Relaxed structures from a DFT study of an adlayer of CH3O on Al-terminated NiAl(100)

They can include metastable forms and reference structures, such as a clean host or a free molecule. Learned potentials proposed many of the starting structures, and made any amorphous part.

A slab (Al48C10H30Ni36O10), relaxed in rev-vdW-DF2 with the first 48 atoms held:
134
Lattice="10.3862 0 0 -3.9947 9.5872 0 0 0 27.5" pbc="T T F"
Al 1.997 0.4 6
Al 5.992 1.198 6
Al -0.399 1.997 6
Al 3.595 2.796 6
Al 7.59 3.595 6
Al 1.198 4.394 6
Al 5.193 5.193 6
Al -1.198 5.992 6
Al 2.796 6.791 6
Al 6.791 7.59 6
Al 0.399 8.389 6
Al 4.394 9.188 6
Ni 0 0 7.44
Ni 3.995 0.799 7.44
Ni 7.989 1.598 7.44
Ni 1.598 2.397 7.44
Ni 5.593 3.196 7.44
Ni -0.799 3.995 7.44
Ni 3.196 4.794 7.44
Ni 7.19 5.593 7.44
Ni 0.799 6.392 7.44
Ni 4.794 7.19 7.44
Ni -1.598 7.989 7.44
Ni 2.397 8.788 7.44
Al 1.997 0.4 8.881
Al 5.992 1.198 8.881
Al -0.399 1.997 8.881
Al 3.595 2.796 8.881
Al 7.59 3.595 8.881
Al 1.198 4.394 8.881
Al 5.193 5.193 8.881
Al -1.198 5.992 8.881
Al 2.796 6.791 8.881
Al 6.791 7.59 8.881
Al 0.399 8.389 8.881
Al 4.394 9.188 8.881
Ni 0 0 10.321
Ni 3.995 0.799 10.321
Ni 7.989 1.598 10.321
Ni 1.598 2.397 10.321
Ni 5.593 3.196 10.321
Ni -0.799 3.995 10.321
Ni 3.196 4.794 10.321
Ni 7.19 5.593 10.321
Ni 0.799 6.392 10.321
Ni 4.794 7.19 10.321
Ni -1.598 7.989 10.321
Ni 2.397 8.788 10.321
Al 2.006 0.407 11.7
Al 3.606 2.808 11.741
Al 5.19 5.187 11.745
Al 6.786 7.575 11.688
Al 0.414 8.396 11.745
Al 4.366 9.192 11.746
Al 6.012 1.205 11.762
Al -0.402 2.016 11.751
Al 7.601 3.572 11.761
Al 1.193 4.412 11.761
Al -1.192 5.964 11.75
Al 2.769 6.792 11.754
Ni 10.339 0.021 13.1
Ni -1.545 7.943 13.109
Ni 4.057 0.828 13.182
Ni 1.606 2.453 13.179
Ni 5.626 3.185 13.246
Ni -0.783 3.985 13.239
Ni 3.171 4.819 13.221
Ni 7.216 5.501 13.208
Ni 0.783 6.413 13.237
Ni 4.709 7.193 13.167
Ni 2.369 8.791 13.217
Ni 8.006 1.59 13.262
Al 6.798 7.59 14.324
Al 1.995 0.373 14.364
Al 3.607 2.817 14.586
Al 5.212 5.233 14.575
Al -0.349 1.926 14.716
Al -1.251 5.981 14.713
Al 0.33 8.407 14.73
Al 4.402 9.147 14.69
Al 5.967 1.204 14.793
Al 7.586 3.573 14.801
Al 1.198 4.355 14.782
Al 2.81 6.758 14.796
O 9.327 0.611 16.011
O 0.398 3.102 16.042
O 1.939 5.585 16.041
O -0.559 7.212 16.023
O 3.587 8.028 16.006
O 1.15 9.556 16.044
O 6.76 2.395 16.099
O 8.345 4.83 16.065
O 3.482 2.629 16.318
O 4.875 5.423 16.295
H 0.798 0.072 16.759
H 5.954 8.392 16.849
H -2.414 7.073 16.959
H -1.686 8.687 16.962
C 6.127 9.475 16.952
C -1.466 7.62 17.052
H 3.51 0.55 17.196
H 1.578 1.805 17.168
C 4.54 0.194 17.32
C 0.842 2.606 17.308
H 8.313 1.992 17.431
C 7.226 2.128 17.427
C -1.545 4.737 17.405
C 1.736 5.861 17.424
H 6.226 6.521 17.438
C 3.497 8.267 17.41
H -0.64 5.338 17.495
C 5.616 5.597 17.453
H 1.167 6.793 17.543
C 3.836 3.119 17.57
H 6.302 4.757 17.633
H 3.908 9.251 17.637
H 4.925 3.141 17.709
H -1.302 3.712 17.671
H 3.466 4.137 17.732
H 2.459 8.255 17.744
H 6.784 1.205 17.805
H 5.079 0.959 17.881
H -0.018 2.23 17.883
H 1.326 3.389 17.892
H 1.165 5.063 17.902
H 2.702 5.945 17.935
H 0.554 8.85 17.905
H 9.883 0.185 17.988
H 4.067 7.513 17.968
H 6.949 2.948 18.105
H 8.1 5.123 18.123
H -1.041 7.423 18.051
H 4.953 5.66 18.341
H 3.413 2.471 18.367

A slab (Al48C10H30Ni36O10), relaxed in rev-vdW-DF2 with the first 48 atoms held:
134
Lattice="10.3862 0 0 -3.9947 9.5872 0 0 0 27.5" pbc="T T F"
Al 1.997 0.4 6
Al 5.992 1.198 6
Al -0.399 1.997 6
Al 3.595 2.796 6
Al 7.59 3.595 6
Al 1.198 4.394 6
Al 5.193 5.193 6
Al -1.198 5.992 6
Al 2.796 6.791 6
Al 6.791 7.59 6
Al 0.399 8.389 6
Al 4.394 9.188 6
Ni 0 0 7.44
Ni 3.995 0.799 7.44
Ni 7.989 1.598 7.44
Ni 1.598 2.397 7.44
Ni 5.593 3.196 7.44
Ni -0.799 3.995 7.44
Ni 3.196 4.794 7.44
Ni 7.19 5.593 7.44
Ni 0.799 6.392 7.44
Ni 4.794 7.19 7.44
Ni -1.598 7.989 7.44
Ni 2.397 8.788 7.44
Al 1.997 0.4 8.881
Al 5.992 1.198 8.881
Al -0.399 1.997 8.881
Al 3.595 2.796 8.881
Al 7.59 3.595 8.881
Al 1.198 4.394 8.881
Al 5.193 5.193 8.881
Al -1.198 5.992 8.881
Al 2.796 6.791 8.881
Al 6.791 7.59 8.881
Al 0.399 8.389 8.881
Al 4.394 9.188 8.881
Ni 0 0 10.321
Ni 3.995 0.799 10.321
Ni 7.989 1.598 10.321
Ni 1.598 2.397 10.321
Ni 5.593 3.196 10.321
Ni -0.799 3.995 10.321
Ni 3.196 4.794 10.321
Ni 7.19 5.593 10.321
Ni 0.799 6.392 10.321
Ni 4.794 7.19 10.321
Ni -1.598 7.989 10.321
Ni 2.397 8.788 10.321
Al 2.005 0.391 11.69
Al 6.025 1.215 11.737
Al -0.397 1.972 11.738
Al 3.591 2.828 11.714
Al 7.589 3.566 11.741
Al 5.166 5.195 11.725
Al -1.195 5.964 11.739
Al 6.796 7.58 11.726
Al 0.411 8.398 11.743
Al 4.397 9.183 11.743
Al 1.179 4.427 11.762
Al 2.777 6.807 11.775
Ni 4.058 0.894 13.12
Ni 1.591 2.449 13.138
Ni 7.142 5.528 13.13
Ni 8.025 1.575 13.233
Ni 5.598 3.202 13.196
Ni -0.819 3.886 13.179
Ni 3.161 4.821 13.221
Ni 4.778 7.196 13.217
Ni -1.578 7.922 13.217
Ni 2.439 8.854 13.194
Ni 6.36 9.559 13.18
Ni 0.786 6.424 13.295
Al 2.024 0.424 14.332
Al -1.254 5.891 14.518
Al 6.813 7.557 14.521
Al 0.402 8.494 14.529
Al 3.585 2.818 14.572
Al 5.169 5.204 14.588
Al 5.954 1.208 14.748
Al 7.556 3.623 14.74
Al 1.193 4.342 14.729
Al -0.371 1.897 14.765
Al 2.771 6.753 14.766
Al 4.394 9.124 14.761
O 6.752 2.42 15.994
O 0.361 3.146 16.004
O -1.939 4.882 15.968
O 3.596 7.917 16.044
O 1.079 9.51 16.005
O 9.183 0.686 16.075
O 1.954 5.515 16.061
O 3.332 2.529 16.288
O 5.367 5.018 16.325
O 7.053 7.581 16.281
H -2.24 9.318 16.624
H -1.319 7.818 16.711
H 0.635 6.935 16.845
C -2.319 8.244 16.934
C 1.068 5.95 17.091
H 3.466 0.542 17.175
H 0.235 5.254 17.186
C 4.454 0.087 17.287
C 9.595 0.254 17.387
H 1.353 1.995 17.424
C 7.096 2.395 17.377
C 0.707 2.877 17.363
C -2.074 5.156 17.369
C 3.182 8.26 17.373
H 5.55 8.753 17.447
H 8.183 2.473 17.49
C 3.677 3.022 17.548
C 5.026 5.705 17.493
H 5.536 6.68 17.542
H 3.161 9.345 17.483
H 0.237 0.546 17.58
H 7.257 5.218 17.635
H 3.94 5.861 17.567
H -1.6 6.108 17.619
H 2.185 7.886 17.578
H 4.761 3.109 17.669
H 3.243 4.016 17.727
H 6.771 1.46 17.844
H 1.263 3.712 17.791
H 0.365 8.701 17.794
H 5.059 0.741 17.923
H 6.618 3.232 17.899
H -0.204 2.718 17.959
H -1.583 4.369 17.96
H -2.465 8.233 18.035
H 1.593 6.007 18.06
H 3.873 7.843 18.117
H 8.957 0.703 18.163
H 3.295 2.346 18.34
H 5.324 5.118 18.386

A slab (Al48C10H30Ni36O10), relaxed in rev-vdW-DF2 with the first 48 atoms held:
134
Lattice="10.3862 0 0 -3.9947 9.5872 0 0 0 27.5" pbc="T T F"
Al 1.997 0.4 6
Al 5.992 1.198 6
Al -0.399 1.997 6
Al 3.595 2.796 6
Al 7.59 3.595 6
Al 1.198 4.394 6
Al 5.193 5.193 6
Al -1.198 5.992 6
Al 2.796 6.791 6
Al 6.791 7.59 6
Al 0.399 8.389 6
Al 4.394 9.188 6
Ni 0 0 7.44
Ni 3.995 0.799 7.44
Ni 7.989 1.598 7.44
Ni 1.598 2.397 7.44
Ni 5.593 3.196 7.44
Ni -0.799 3.995 7.44
Ni 3.196 4.794 7.44
Ni 7.19 5.593 7.44
Ni 0.799 6.392 7.44
Ni 4.794 7.19 7.44
Ni -1.598 7.989 7.44
Ni 2.397 8.788 7.44
Al 1.997 0.4 8.881
Al 5.992 1.198 8.881
Al -0.399 1.997 8.881
Al 3.595 2.796 8.881
Al 7.59 3.595 8.881
Al 1.198 4.394 8.881
Al 5.193 5.193 8.881
Al -1.198 5.992 8.881
Al 2.796 6.791 8.881
Al 6.791 7.59 8.881
Al 0.399 8.389 8.881
Al 4.394 9.188 8.881
Ni 0 0 10.321
Ni 3.995 0.799 10.321
Ni 7.989 1.598 10.321
Ni 1.598 2.397 10.321
Ni 5.593 3.196 10.321
Ni -0.799 3.995 10.321
Ni 3.196 4.794 10.321
Ni 7.19 5.593 10.321
Ni 0.799 6.392 10.321
Ni 4.794 7.19 10.321
Ni -1.598 7.989 10.321
Ni 2.397 8.788 10.321
Al 2.003 0.407 11.739
Al 6.018 1.202 11.742
Al 3.613 2.823 11.724
Al 7.629 3.564 11.725
Al 1.192 4.419 11.742
Al 5.191 5.189 11.737
Al -1.193 5.981 11.746
Al 2.753 6.815 11.726
Al 6.768 7.556 11.712
Al 4.382 9.189 11.746
Al -0.37 1.974 11.77
Al 0.367 8.407 11.77
Ni 4.092 0.878 13.194
Ni 8.032 1.588 13.225
Ni 1.634 2.517 13.194
Ni 5.687 3.208 13.172
Ni -0.772 3.966 13.202
Ni 3.171 4.886 13.172
Ni 7.214 5.484 13.15
Ni 0.773 6.427 13.225
Ni 4.685 7.171 13.151
Ni -1.679 7.917 13.192
Ni 2.36 8.803 13.202
Ni 6.356 9.485 13.192
Al 2.022 0.435 14.411
Al 3.64 2.862 14.492
Al 6.695 7.445 14.481
Al 6.028 1.232 14.733
Al -0.315 1.959 14.692
Al 7.648 3.593 14.75
Al 1.215 4.439 14.732
Al 5.158 5.139 14.652
Al -1.202 5.995 14.682
Al 2.772 6.843 14.75
Al 0.331 8.452 14.693
Al 4.398 9.186 14.682
O 5.954 6.333 15.93
O 5.174 0.045 16.013
O 9.302 0.728 16.006
O 0.45 3.194 16.012
O 4.298 3.851 15.964
O -1.967 4.857 16.043
O -0.508 7.269 16.008
O 3.643 8.041 16.043
O 6.822 2.44 16.067
O 2.024 5.637 16.066
H 0.744 0.205 16.855
H -1.693 8.753 16.862
C 10.054 0.061 17.018
H 3.472 0.768 16.96
H 1.776 1.899 16.951
H -2.327 7.104 16.986
C -1.413 7.704 17.021
H 5.856 8.574 16.984
C 4.502 0.441 17.199
C 1.08 2.724 17.194
C 5.856 6.187 17.335
C 7.253 2.314 17.421
C 4.182 3.671 17.369
C -1.453 4.788 17.376
C 1.746 5.983 17.421
C 3.384 8.487 17.377
H 8.321 2.066 17.465
H -0.598 5.459 17.465
H 1.105 6.873 17.468
H 3.674 9.533 17.468
H 3.592 2.779 17.588
H -1.12 3.781 17.625
H 6.292 5.23 17.65
H 4.805 6.212 17.649
H 2.327 8.406 17.629
H 5.016 1.272 17.682
H 1.654 3.518 17.673
H 5.166 3.546 17.834
H 3.685 4.527 17.837
H 6.705 1.522 17.939
H 0.333 2.356 17.914
H 1.228 5.17 17.939
H 6.386 6.991 17.868
H 0.455 9.192 17.914
H 9.783 0.434 18.023
H 7.08 3.252 17.966
H 2.679 6.185 17.965
H -0.964 7.593 18.026
H 8.175 5.106 18.111
H 3.97 7.908 18.109

A slab (Al48C10H30Ni36O10), relaxed in rev-vdW-DF2 with the first 48 atoms held:
134
Lattice="10.3862 0 0 -3.9947 9.5872 0 0 0 27.5" pbc="T T F"
Al 1.997 0.4 6
Al 5.992 1.198 6
Al -0.399 1.997 6
Al 3.595 2.796 6
Al 7.59 3.595 6
Al 1.198 4.394 6
Al 5.193 5.193 6
Al -1.198 5.992 6
Al 2.796 6.791 6
Al 6.791 7.59 6
Al 0.399 8.389 6
Al 4.394 9.188 6
Ni 0 0 7.44
Ni 3.995 0.799 7.44
Ni 7.989 1.598 7.44
Ni 1.598 2.397 7.44
Ni 5.593 3.196 7.44
Ni -0.799 3.995 7.44
Ni 3.196 4.794 7.44
Ni 7.19 5.593 7.44
Ni 0.799 6.392 7.44
Ni 4.794 7.19 7.44
Ni -1.598 7.989 7.44
Ni 2.397 8.788 7.44
Al 1.997 0.4 8.881
Al 5.992 1.198 8.881
Al -0.399 1.997 8.881
Al 3.595 2.796 8.881
Al 7.59 3.595 8.881
Al 1.198 4.394 8.881
Al 5.193 5.193 8.881
Al -1.198 5.992 8.881
Al 2.796 6.791 8.881
Al 6.791 7.59 8.881
Al 0.399 8.389 8.881
Al 4.394 9.188 8.881
Ni 0 0 10.321
Ni 3.995 0.799 10.321
Ni 7.989 1.598 10.321
Ni 1.598 2.397 10.321
Ni 5.593 3.196 10.321
Ni -0.799 3.995 10.321
Ni 3.196 4.794 10.321
Ni 7.19 5.593 10.321
Ni 0.799 6.392 10.321
Ni 4.794 7.19 10.321
Ni -1.598 7.989 10.321
Ni 2.397 8.788 10.321
Al 1.989 0.39 11.717
Al 3.612 2.82 11.731
Al 7.617 3.565 11.745
Al 5.199 5.196 11.725
Al -1.163 5.968 11.736
Al 2.762 6.806 11.741
Al 6.781 7.57 11.708
Al 4.356 9.212 11.736
Al 6.001 1.215 11.765
Al -0.39 1.983 11.764
Al 1.206 4.408 11.762
Al 0.38 8.392 11.76
Ni 7.272 5.53 13.115
Ni 4.715 7.236 13.107
Ni 4.021 0.834 13.16
Ni 8.012 1.604 13.245
Ni 1.616 2.442 13.161
Ni -0.756 3.956 13.239
Ni 3.177 4.874 13.236
Ni 0.798 6.411 13.226
Ni -1.624 7.892 13.175
Ni 2.335 8.811 13.229
Ni 6.304 9.519 13.172
Ni 5.68 3.215 13.26
Al 1.965 0.364 14.387
Al 3.624 2.836 14.496
Al 5.241 5.274 14.474
Al 6.738 7.497 14.473
Al -0.346 1.901 14.734
Al -1.163 5.997 14.696
Al 0.342 8.482 14.727
Al 4.344 9.148 14.686
Al 5.996 1.262 14.775
Al 7.633 3.618 14.78
Al 1.224 4.323 14.79
Al 2.746 6.765 14.76
O 5.974 6.357 15.903
O 5.099 0.138 16.047
O 9.217 0.634 16.027
O -1.96 4.88 16.045
O -0.456 7.276 16.019
O 3.587 7.936 16.017
O 6.837 2.45 16.102
O 0.449 3.06 16.061
O 1.933 5.568 16.075
O 3.457 2.846 16.247
H 3.956 4.747 16.847
H -1.665 8.771 16.819
H -3.41 9.519 16.908
H -2.262 7.116 17.017
C -1.36 7.735 17.023
H 1.543 1.602 17.073
C 4.091 3.692 17.141
H 5.556 8.479 17.091
C 5.892 9.516 17.075
H 3.434 0.715 17.168
H 5.171 3.495 17.198
C 4.499 0.492 17.299
C 0.972 2.518 17.278
C 5.904 6.18 17.309
C 3.203 8.326 17.338
C -1.496 4.79 17.397
H 8.338 2.121 17.512
C 7.254 2.268 17.456
C 1.689 5.749 17.469
H 2.132 8.201 17.484
H 3.451 9.377 17.492
H -1.083 3.804 17.605
H 6.234 5.171 17.584
H -0.71 5.525 17.559
H 1.063 6.634 17.636
H 4.956 1.393 17.709
H 4.874 6.31 17.667
H 1.658 3.211 17.764
H 6.538 6.905 17.839
H 6.773 1.392 17.896
H 1.167 4.884 17.881
H 0.143 2.29 17.969
H 2.635 5.866 18.016
H -0.901 7.683 18.026
H 0.628 9.257 18.023
H 9.668 0.383 18.057
H 6.972 3.141 18.067
H 8.078 4.995 18.11
H 3.737 7.734 18.098
H 3.672 3.579 18.165

A slab (Al48C11H33Ni36O11), relaxed in rev-vdW-DF2 with the first 48 atoms held:
139
Lattice="10.3862 0 0 -3.9947 9.5872 0 0 0 27.5" pbc="T T F"
Al 1.997 0.4 6
Al 5.992 1.198 6
Al -0.399 1.997 6
Al 3.595 2.796 6
Al 7.59 3.595 6
Al 1.198 4.394 6
Al 5.193 5.193 6
Al -1.198 5.992 6
Al 2.796 6.791 6
Al 6.791 7.59 6
Al 0.399 8.389 6
Al 4.394 9.188 6
Ni 0 0 7.44
Ni 3.995 0.799 7.44
Ni 7.989 1.598 7.44
Ni 1.598 2.397 7.44
Ni 5.593 3.196 7.44
Ni -0.799 3.995 7.44
Ni 3.196 4.794 7.44
Ni 7.19 5.593 7.44
Ni 0.799 6.392 7.44
Ni 4.794 7.19 7.44
Ni -1.598 7.989 7.44
Ni 2.397 8.788 7.44
Al 1.997 0.4 8.881
Al 5.992 1.198 8.881
Al -0.399 1.997 8.881
Al 3.595 2.796 8.881
Al 7.59 3.595 8.881
Al 1.198 4.394 8.881
Al 5.193 5.193 8.881
Al -1.198 5.992 8.881
Al 2.796 6.791 8.881
Al 6.791 7.59 8.881
Al 0.399 8.389 8.881
Al 4.394 9.188 8.881
Ni 0 0 10.321
Ni 3.995 0.799 10.321
Ni 7.989 1.598 10.321
Ni 1.598 2.397 10.321
Ni 5.593 3.196 10.321
Ni -0.799 3.995 10.321
Ni 3.196 4.794 10.321
Ni 7.19 5.593 10.321
Ni 0.799 6.392 10.321
Ni 4.794 7.19 10.321
Ni -1.598 7.989 10.321
Ni 2.397 8.788 10.321
Al 1.966 0.408 11.711
Al 5.982 1.183 11.721
Al 3.609 2.794 11.734
Al 1.19 4.399 11.736
Al -1.196 6.007 11.719
Al 2.833 6.775 11.722
Al 0.4 8.399 11.708
Al -0.431 2.014 11.757
Al 7.586 3.592 11.751
Al 5.225 5.179 11.759
Al 6.796 7.584 11.751
Al 4.387 9.186 11.751
Ni 3.922 0.773 13.149
Ni 1.59 2.394 13.114
Ni 0.849 6.449 13.116
Ni -1.583 8.05 13.121
Ni 2.385 8.728 13.14
Ni 10.351 0.011 13.168
Ni 7.943 1.583 13.241
Ni 5.612 3.152 13.215
Ni -0.84 4.044 13.209
Ni 3.24 4.772 13.152
Ni 7.221 5.586 13.25
Ni 4.84 7.177 13.197
Al 5.921 1.093 14.5
Al -1.126 6.112 14.5
Al 1.941 0.381 14.649
Al 3.548 2.727 14.646
Al 1.242 4.465 14.561
Al 2.843 6.803 14.638
Al -0.426 2.022 14.656
Al 7.579 3.587 14.685
Al 5.226 5.144 14.718
Al 6.791 7.529 14.7
Al 0.394 8.406 14.681
Al 4.402 9.202 14.717
O 0.507 3.261 15.821
O 4.337 3.889 15.93
O 1.958 5.682 15.943
O -2.932 8.816 15.939
O 5.291 0.042 15.987
O 9.171 0.854 16.015
O 2.69 1.526 16.014
O -0.505 7.232 15.986
O 3.713 7.903 15.993
O 6.142 6.263 16.069
O 7.49 3.354 16.477
H -0.765 4.676 16.578
C -0.124 3.859 16.933
H 1.031 1.365 17.236
H 5.638 2.882 17.163
C 4.708 3.445 17.232
C 2.557 5.337 17.184
H 3.583 5.682 17.195
C 5.055 0.427 17.341
C 2.041 1.764 17.264
H 2.557 4.264 17.329
H 2.114 7.737 17.291
C 3.132 8.125 17.276
C -2.496 8.607 17.274
C 9.023 0.885 17.429
H 4.117 0.957 17.414
H -0.744 3.131 17.436
H 0.675 6.368 17.445
C 5.833 6.632 17.408
C -0.245 6.922 17.355
H -1.508 9.045 17.413
H 1.97 2.822 17.492
H 8.019 5.072 17.531
H -2.429 7.546 17.486
H 5.637 7.704 17.472
H 3.103 9.182 17.502
H 5.863 1.084 17.692
H 8.068 1.361 17.706
H 3.929 2.824 17.668
C 7.589 4.069 17.671
H 0.598 4.259 17.654
H 4.955 6.107 17.783
H -1.051 6.307 17.777
H 5.071 9.459 17.845
H -0.557 1.449 17.911
H 4.839 4.298 17.904
H -0.185 7.828 17.964
H -3.191 9.061 17.997
H 1.035 9.148 18.009
H 2.572 1.279 18.103
H 2.047 5.795 18.05
H 6.655 6.385 18.092
H 3.705 7.626 18.072
H 6.621 4.22 18.157
H 8.21 3.539 18.421

A slab (Al48C11H33Ni36O11), relaxed in rev-vdW-DF2 with the first 48 atoms held:
139
Lattice="10.3862 0 0 -3.9947 9.5872 0 0 0 27.5" pbc="T T F"
Al 1.997 0.4 6
Al 5.992 1.198 6
Al -0.399 1.997 6
Al 3.595 2.796 6
Al 7.59 3.595 6
Al 1.198 4.394 6
Al 5.193 5.193 6
Al -1.198 5.992 6
Al 2.796 6.791 6
Al 6.791 7.59 6
Al 0.399 8.389 6
Al 4.394 9.188 6
Ni 0 0 7.44
Ni 3.995 0.799 7.44
Ni 7.989 1.598 7.44
Ni 1.598 2.397 7.44
Ni 5.593 3.196 7.44
Ni -0.799 3.995 7.44
Ni 3.196 4.794 7.44
Ni 7.19 5.593 7.44
Ni 0.799 6.392 7.44
Ni 4.794 7.19 7.44
Ni -1.598 7.989 7.44
Ni 2.397 8.788 7.44
Al 1.997 0.4 8.881
Al 5.992 1.198 8.881
Al -0.399 1.997 8.881
Al 3.595 2.796 8.881
Al 7.59 3.595 8.881
Al 1.198 4.394 8.881
Al 5.193 5.193 8.881
Al -1.198 5.992 8.881
Al 2.796 6.791 8.881
Al 6.791 7.59 8.881
Al 0.399 8.389 8.881
Al 4.394 9.188 8.881
Ni 0 0 10.321
Ni 3.995 0.799 10.321
Ni 7.989 1.598 10.321
Ni 1.598 2.397 10.321
Ni 5.593 3.196 10.321
Ni -0.799 3.995 10.321
Ni 3.196 4.794 10.321
Ni 7.19 5.593 10.321
Ni 0.799 6.392 10.321
Ni 4.794 7.19 10.321
Ni -1.598 7.989 10.321
Ni 2.397 8.788 10.321
Al 1.978 0.413 11.728
Al 5.989 1.197 11.72
Al 7.606 3.619 11.734
Al 1.203 4.365 11.72
Al -1.2 5.992 11.707
Al 2.825 6.79 11.727
Al 6.756 7.588 11.739
Al 0.389 8.372 11.695
Al -0.404 2.001 11.751
Al 3.618 2.786 11.754
Al 5.206 5.202 11.756
Al 4.385 9.201 11.763
Ni 3.203 4.784 13.133
Ni 0.855 6.331 13.083
Ni -1.671 8.004 13.087
Ni 10.366 0.007 13.199
Ni 3.956 0.738 13.183
Ni 7.993 1.651 13.176
Ni 1.598 2.395 13.167
Ni 5.662 3.227 13.187
Ni -0.776 4.008 13.217
Ni 7.193 5.618 13.24
Ni 4.788 7.212 13.223
Ni 2.368 8.748 13.173
Al 5.978 1.18 14.463
Al -1.164 6.034 14.467
Al 0.316 8.251 14.453
Al 3.608 2.763 14.63
Al 1.998 0.413 14.678
Al -0.371 2.095 14.711
Al 7.634 3.622 14.679
Al 1.268 4.46 14.672
Al 5.208 5.212 14.69
Al 2.84 6.911 14.694
Al 6.79 7.606 14.733
Al 4.366 9.293 14.728
O 4.323 3.986 15.888
O -0.556 7.09 15.912
O 9.089 0.998 15.965
O 2.842 1.609 15.977
O 0.585 3.265 16.001
O 2.091 5.746 15.97
O 6.008 6.398 16.043
O -2.796 8.867 16.004
O 3.674 8.109 16.067
O 5.974 0.926 16.23
H 4.091 0.135 16.459
O 7.828 3.767 16.463
H 1.425 8.538 16.494
C 1.133 9.568 16.786
H 5.149 2.522 17.113
C 4.979 3.598 17.099
H 5.934 4.093 17.101
C 9.589 0.64 17.245
C 2.721 5.549 17.233
H 3.73 5.958 17.217
C 0.209 3.667 17.321
H -0.708 4.254 17.276
H 0.588 6.042 17.261
C -0.249 6.717 17.253
C -2.272 8.648 17.314
H 5.694 9.146 17.319
H 0.189 1.077 17.379
C 2.655 1.869 17.361
H -1.265 9.052 17.397
H 2.639 2.94 17.549
H 2.784 4.493 17.461
C 6.198 6.342 17.456
H -2.239 7.593 17.533
C 3.496 8.321 17.474
H 7.14 2.128 17.558
H 1.709 1.466 17.72
C 7.663 3.086 17.688
H 7.134 5.811 17.698
H -1.104 6.201 17.716
H 3.401 9.39 17.679
H 0.999 4.247 17.796
H 2.587 7.838 17.831
H 5.156 0.016 17.894
H 6.229 7.35 17.878
H -0.006 7.597 17.864
H 8.927 0.992 18.045
H 3.464 1.429 17.966
H 0.052 2.792 17.955
H 4.413 3.902 17.994
H 5.375 5.818 17.951
H 2.161 6.038 18.047
H 4.335 7.909 18.05
H -2.892 9.127 18.088
H 8.622 2.897 18.175
H 7.095 3.7 18.417

A slab (Al48C11H33Ni36O11), relaxed in rev-vdW-DF2 with the first 48 atoms held:
139
Lattice="10.3862 0 0 -3.9947 9.5872 0 0 0 27.5" pbc="T T F"
Al 1.997 0.4 6
Al 5.992 1.198 6
Al -0.399 1.997 6
Al 3.595 2.796 6
Al 7.59 3.595 6
Al 1.198 4.394 6
Al 5.193 5.193 6
Al -1.198 5.992 6
Al 2.796 6.791 6
Al 6.791 7.59 6
Al 0.399 8.389 6
Al 4.394 9.188 6
Ni 0 0 7.44
Ni 3.995 0.799 7.44
Ni 7.989 1.598 7.44
Ni 1.598 2.397 7.44
Ni 5.593 3.196 7.44
Ni -0.799 3.995 7.44
Ni 3.196 4.794 7.44
Ni 7.19 5.593 7.44
Ni 0.799 6.392 7.44
Ni 4.794 7.19 7.44
Ni -1.598 7.989 7.44
Ni 2.397 8.788 7.44
Al 1.997 0.4 8.881
Al 5.992 1.198 8.881
Al -0.399 1.997 8.881
Al 3.595 2.796 8.881
Al 7.59 3.595 8.881
Al 1.198 4.394 8.881
Al 5.193 5.193 8.881
Al -1.198 5.992 8.881
Al 2.796 6.791 8.881
Al 6.791 7.59 8.881
Al 0.399 8.389 8.881
Al 4.394 9.188 8.881
Ni 0 0 10.321
Ni 3.995 0.799 10.321
Ni 7.989 1.598 10.321
Ni 1.598 2.397 10.321
Ni 5.593 3.196 10.321
Ni -0.799 3.995 10.321
Ni 3.196 4.794 10.321
Ni 7.19 5.593 10.321
Ni 0.799 6.392 10.321
Ni 4.794 7.19 10.321
Ni -1.598 7.989 10.321
Ni 2.397 8.788 10.321
Al 1.987 0.403 11.726
Al 5.989 1.191 11.734
Al -0.411 2.01 11.745
Al 7.604 3.614 11.727
Al 1.209 4.371 11.726
Al -1.203 5.994 11.702
Al 2.817 6.783 11.731
Al 6.756 7.588 11.736
Al 0.391 8.384 11.706
Al 3.626 2.785 11.755
Al 5.208 5.203 11.753
Al 4.371 9.206 11.762
Ni 1.606 2.376 13.12
Ni 0.834 6.353 13.082
Ni -1.659 7.994 13.088
Ni 10.347 0.014 13.168
Ni 3.967 0.755 13.237
Ni 7.984 1.663 13.205
Ni 5.678 3.219 13.171
Ni -0.808 4.03 13.205
Ni 3.246 4.779 13.175
Ni 7.193 5.607 13.22
Ni 4.769 7.221 13.194
Ni 2.372 8.738 13.199
Al 5.991 1.18 14.508
Al -1.161 6.065 14.488
Al 0.324 8.277 14.488
Al 1.254 4.443 14.591
Al 1.959 0.363 14.657
Al -0.4 2.029 14.658
Al 3.564 2.715 14.652
Al 7.627 3.656 14.714
Al 5.209 5.116 14.716
Al 2.811 6.837 14.698
Al 6.747 7.58 14.678
Al 4.323 9.24 14.759
O 0.533 3.232 15.859
O 4.437 3.789 15.932
O 9.149 0.898 15.974
O 2.661 1.555 16
O 2.005 5.641 15.961
O 5.936 6.379 15.954
O -0.509 7.152 15.95
O -2.933 8.829 15.956
O 3.607 7.973 16.067
O 6.201 0.994 16.275
O 7.502 3.969 16.477
H -0.756 4.585 16.724
H 1.196 8.827 16.689
H 4.213 0.703 16.784
C 5.209 0.307 16.985
C -0.086 3.769 17.013
H 5.745 2.782 17.17
C 4.798 3.305 17.232
C 2.629 5.255 17.181
H 3.647 5.636 17.217
C 2.144 1.728 17.316
H 2.665 4.177 17.255
C -0.199 6.868 17.315
C -2.409 8.581 17.259
H -1.411 9.008 17.343
C 9.161 0.697 17.378
H 1.144 1.308 17.373
H 0.697 6.271 17.376
C 6.052 6.404 17.364
H -2.339 7.52 17.442
H -0.68 3.001 17.496
C 3.27 8.027 17.459
H 4.05 2.607 17.596
H 2.074 2.774 17.6
H 2.304 7.552 17.632
H 5.363 9.232 17.606
H 0.652 4.135 17.738
H 7.026 6.019 17.683
H 5.932 7.426 17.736
H 8.186 0.979 17.796
H 5.281 5.789 17.835
H -1.016 6.307 17.793
H 3.193 9.056 17.794
H -0.455 1.293 17.876
C 7.6 3.765 17.855
H -0.053 7.794 17.888
H 4.844 4.124 17.956
H -3.048 9.023 18.039
H 5.399 0.339 18.077
H 2.78 1.218 18.063
H 7.719 2.703 18.125
H 2.094 5.644 18.067
H 4.018 7.515 18.076
H 8.445 4.322 18.303
H 6.713 4.119 18.396
